DFT results

We ran DFT-r2SCAN on Ti2SbS in R3m and found that its resistivity times mean free path along worst axis is 13.9 ×10⁻¹⁶ Ω m².
When LaRh6Sn4 in P-6m2 is calculated with DFT-r2SCAN, the resistivity times mean free path along worst axis is 22.4 ×10⁻¹⁶ Ω m².
When Sr6Ag2Al in Fmmm is calculated with DFT-r2SCAN, the resistivity times mean free path along worst axis is 48.3 ×10⁻¹⁶ Ω m².
When BaPt2Sn in Pmmn is calculated with DFT-r2SCAN, the resistivity times mean free path along worst axis is 104 ×10⁻¹⁶ Ω m².
When La2Rh3Bi5 in Cmc21 is calculated with r2SCAN+rVV10, the resistivity times mean free path along worst axis is 94.6 ×10⁻¹⁶ Ω m².
We ran DFT-r2SCAN on Nb5Ru6Au in Immm and found that its resistivity times mean free path along worst axis is 19.9 ×10⁻¹⁶ Ω m².
When MgNbPd6 in P4/mmm is calculated with DFT-r2SCAN, the resistivity times mean free path along worst axis is 34.7 ×10⁻¹⁶ Ω m².
We ran DFT-r2SCAN on TaMoC in P3m1 and found that its resistivity times mean free path along worst axis is 12.2 ×10⁻¹⁶ Ω m².
When CaZrPt2 in P4/mmm is calculated with DFT-r2SCAN, the resistivity times mean free path along worst axis is 12.9 ×10⁻¹⁶ Ω m².
We ran DFT-r2SCAN on Ti8C3P2N3 in P-3m1 and found that its resistivity times mean free path along worst axis is 38.6 ×10⁻¹⁶ Ω m².
When Ca2Ni4SnSb3 in P-4m2 is calculated with DFT-r2SCAN, the resistivity times mean free path along worst axis is 19.5 ×10⁻¹⁶ Ω m².
We ran DFT-r2SCAN on Zr6PtSb2 in P-62m and found that its resistivity times mean free path along worst axis is 53.2 ×10⁻¹⁶ Ω m².
When AgGa6Sn in P-1 is calculated with DFT-r2SCAN, the resistivity times mean free path along worst axis is 11.6 ×10⁻¹⁶ Ω m².
We ran DFT-r2SCAN on MgAg2Ga3 in Pmc21 and found that its resistivity times mean free path along worst axis is 14.5 ×10⁻¹⁶ Ω m².
We ran DFT-r2SCAN on ZrCu3 in Pmmn and found that its resistivity times mean free path along worst axis is 17.3 ×10⁻¹⁶ Ω m².
We ran DFT-r2SCAN on SrNiGa4 in Cmcm and found that its resistivity times mean free path along worst axis is 24.1 ×10⁻¹⁶ Ω m².
When ZrRh2Zn in P4/mmm is calculated with DFT-r2SCAN, the resistivity times mean free path along worst axis is 34.9 ×10⁻¹⁶ Ω m².
When PdPt5B3 in C2/m is calculated with DFT-r2SCAN, the resistivity times mean free path along worst axis is 27.2 ×10⁻¹⁶ Ω m².
When UZr3N4 in P2/c is calculated with DFT-r2SCAN, the resistivity times mean free path along worst axis is 22.3 ×10⁻¹⁶ Ω m².
We ran DFT-r2SCAN on PdCu3Zn4 in I4/mmm and found that its resistivity times mean free path along worst axis is 13.1 ×10⁻¹⁶ Ω m².
We ran DFT-r2SCAN on Sr3PtGa2 in Pnma and found that its resistivity times mean free path along worst axis is 69.4 ×10⁻¹⁶ Ω m².
When Sc2Co3Zn in P63/mmc is calculated with DFT-r2SCAN, the resistivity times mean free path along worst axis is 20.4 ×10⁻¹⁶ Ω m² and the spin polarisation of current is 44 %.
When Rh2TiGe in I4/mmm is calculated with DFT-r2SCAN, the resistivity times mean free path along worst axis is 51.3 ×10⁻¹⁶ Ω m².
When LaAu2Al5 in Immm is calculated with DFT-r2SCAN, the resistivity times mean free path along worst axis is 22.9 ×10⁻¹⁶ Ω m².